Calculated properties

At the HSE06 on r²SCAN geometries level, an H atom (neighbours Zn at 1.71 Å (which has 3 O), In at 1.96 Å (5 O); nearest O at 2.69 and 2.70 Å) at an O vacancy holding one H (charge -1; as H on metal; the missing O was bonded to 2 In and 2 Zn; nearest metals Zn at 1.9 Å, In at 2.1 Å, In at 2.3 Å, Zn at 2.7 Å and Zn at 3.2 Å) in non-crystalline In-Zn oxide of metal composition In:Zn = 1:2 (remark: such values missed their lab check, which had only other elements; a learned potential made the glass; it may ionize in a larger cell; metals trap two of the electrons, and in HSE06 such forms are almost never as stable as charge +1) shows a ²H NMR quadrupolar coupling parameter C_Q of 0.069 MHz and an electric-field-gradient (EFG) asymmetry η of 0.06.

At the hybrid DFT (HSE06) level, Nb_Al in sapphire (Al2O3) (charge -1, spin 3/2, about C3 symmetry, nucleus: O with 4 Al at 1.85 to 2.00 Å, 3.23 Å from the atom with the most spin, mean of 3 alike) shows an oxygen-17 hyperfine interaction tensor eigenvalue closest to zero of -0.76 MHz, a ¹⁷O principal hyperfine coupling constant (middle by magnitude) of -0.84 MHz, a largest-magnitude principal value of the ¹⁷O hyperfine tensor of -2.24 MHz and a core-polarization contribution to the ¹⁷O isotropic hyperfine coupling constant of 0.17 MHz.

According to binary-encounter-Bethe (BEB) theory on G0W0 levels//ωB97X-D3(BJ), gaseous TaF3(OH) (name: trifluoro(hydroxo)tantalum) (remark: not checked against measurements) has a total electron-impact ionization cross section at 10 eV of 0.147 Å², a total electron-impact ionization cross section at 12 eV of 0.311 Å², a total electron-impact ionization cross section at 15 eV of 0.644 Å², a total electron-impact ionization cross section at 20 eV of 2.32 Å², a total electron-impact ionization cross section at 30 eV of 5.23 Å² and a total electron-impact ionization cross section at 50 eV of 8.15 Å².

According to ωB97M-V/C-PCM//B3LYP-D4, the aqueous cleavage of the Si-O bond of Si(CH3)(OH)2-OSiH3 (a cluster model of a low-k organosilicate) by H3PO4 (no further explicit waters, etchant at 1 mol/L, direct path with no adduct) (remark: this method missed its lab check; the change with temperature is unreliable) has a log10(k_Eyring/s⁻¹) per bond at 80 °C with 1 mol/L etchant of -3.1 and a log10(k_Eyring/s⁻¹) per bond at 160 °C with 1 mol/L etchant of -1.9.

According to r²SCAN+rVV10, the reaction Si-O + HBr → Si-Br + H-O of one molecule with one Si-O bond in a-SiO_x with x = 1.75 (simulation cell: Si40O70) (in the product state after cleavage of one typical Si–O bond (length 1.63 Å, Si–O–Si angle 137°, Si center bound to 4 O, departing O to 2 Si)) (remark: the glass is a bond-switching model) has a Bader effective charge of the Si being attacked of 3.11 e, a q_Bader(leaving O) of -1.49 e, a Bader charge on the Br atom of the molecule of -0.66 e and a partial charge (Bader) on the transferred H of 0.67 e.

According to rev-vdW-DF2, the reaction Al(N(CH3)2)2* → Al(N(CH3)2)* + N(CH3)2* on Al-terminated Ni2Al3(10-11) has an aluminum-nitrogen distance in the activated complex (bond being broken) of 2.97 Å, a ν‡ (magnitude of the imaginary frequency, fixed slab) of 95 1/cm, a net adsorbate charge at the transition state from Bader analysis of -1.26 e and a ZPE correction to the forward barrier of -0.09 eV.

According to r²SCAN ΔSCF on r²SCAN+rVV10 geometries, a P atom (bonded to 3 O and C) of intact adsorbed BuPO3H2 on bare Cu(111) (coverage 0.67 per nm²) (remark: its lab check passed, but had no case like this) has a BE(P 2p3/2) relative to the Fermi edge with single-line experimental calibration of 133.90 eV.

At the BEEF-vdW on rescaled rev-vdW-DF2 geometries level, a single Ga-for-Ta substitution 0.6 Å deep in the N-terminated ε-TaN(10-11) slab (optimized geometry has Ga off its nominal site) (remark: the same calculation in rev-vdW-DF2 missed its lab check on pure metals) shows a substitution energy E_sub with GaH3 gas minus 3/2 H2 as the Ga reservoir and solid Ta as the Ta reservoir of -0.44 eV and an impurity segregation energy, E(this site) − E(same site type 3.7 Å deep) of -3.31 eV.

According to ωB97M-V//r²SCAN+rVV10 with a CCSD(T) cluster correction, the reaction N-H* + Sb(NMe2)3 → N-Sb(NMe2)2* + HNMe2 (first ligand exchange) on NH2/NH-terminated β-Si3N4(0001) (6.0 NH2 nm⁻², 6.0 NH nm⁻²) (cell cross-section 1.50 nm² parallel to the surface) (remark: not checked against measurements) has an adsorption energy prior to reaction, negative for binding of -0.73 eV, a reaction energy from separated reactants to separated products of -0.63 eV and a reaction energy ΔE, separated reactants → adsorbed products (before desorption) of -0.12 eV.

At the r²SCAN+rVV10 level, the Pt(111)/Pca2_1-Hf0.5Zr0.5O2(111)/Pt(111) junction in short circuit (6 cation planes thick, ordered alloy, fcc Pt strained to fit the film, abrupt single-domain model, polarization counted from cubic fluorite, with Si in place of all the outermost cations at its top interface, polarized toward the top interface, planes counted from the interface that the polarization points away from) (remark: not checked against measurements; an electrode reconstructed) shows a layer-resolved out-of-plane cation–anion polar shift (cation layer 1) of 0.10 Å, a layer-resolved out-of-plane cation–anion polar shift (cation layer 2) of 0.15 Å, a layer-resolved out-of-plane cation–anion polar shift (cation layer 3) of 0.14 Å, a layer-resolved out-of-plane cation–anion polar shift (cation layer 4) of 0.15 Å, a layer-resolved out-of-plane cation–anion polar shift (cation layer 5) of 0.16 Å and a layer-resolved out-of-plane cation–anion polar shift (cation layer 6) of 0.18 Å.

According to hybrid DFT (HSE06), an O vacancy near the interface of amorphous ZrO2 on amorphous SiO2 (2.7 Å into the amorphous SiO2 from interface 2, at a site bonded to 2 Si) (remark: one site in one model; a metastable level; not converged with the cell's size; this method missed its lab check; includes rebonding) has an E − EV of amorphous ZrO2 for the vertical 0 → +1 transition of 0.10 eV, an energy gained by relaxing the defect in charge state +1 from the geometry of charge state 0 of 2.29 eV and a mass-weighted distortion ΔQ (+1/0) of 21.5 amu^½ Å.

At the DFT (r2SCAN) level, cubic Mo3Al in Pm-3n (Cr3Si-type crystal, [100] shear loading on (011), cell otherwise free to relax) shows a ρv² of the slowest elastic wave under 28% shear strain of 17.4 GPa.